Calculated properties

At the r2SCAN with half a core hole level, an O atom (of a hydroxyl; neighbours Zn at 2.08 Å (which has 4 O), In at 2.17 Å (5 O), In at 2.31 Å (5 O); H at 1.009 Å; 1.01 Å from the defect) at interstitial H (charge +1; as a hydroxyl; nearest metals Zn at 2.4 Å, In at 2.5 Å, In at 2.6 Å, In at 2.7 Å and In at 2.7 Å) in a-In–Ga–Zn–O with cation ratio In:Ga:Zn = 4:1:1 (spectral broadening 1 eV, measured ZnO peak used as the energy calibration standard) (remark: such values missed their lab check; a learned potential made the glass) shows an O K-edge onset energy (σ = 0.25 Mb) of 532.54 eV, an O K-edge XAS centroid (528–548 eV) of 540.14 eV, an O K-edge XAS peak position (1st of 2 peaks) of 534.4 eV and a photon energy of O K-edge absorption peak 2 of 2 of 540.3 eV.
At the transition-state theory on rev-vdW-DF2//r2SCAN+rVV10 level, the reaction O-H* + Mo(PhEt)2 → O-Mo(PhEt)(PhEt·H)* (Mo(PhEt)2 = bis(ethylbenzene)molybdenum) at a full inhibitor layer of (dimethylamino)trimethylsilane (bound by SiMe3(NMe2) + H* → SiC3H9* + C2H7N; 2.7 per nm²) on a-Al2O3 (7.2 OH/nm²) (1.11 nm² surface unit cell, gas-phase pressure of 10 Pa) (remark: not checked against measurements; a spectator ligand has slipped on or left its metal; one patch of a glass that a learned potential made; the slab has a lower form; with estimated vibrations) shows a log10 k_r (reverse reaction, k_r in s⁻¹) at 250 °C of 5.6.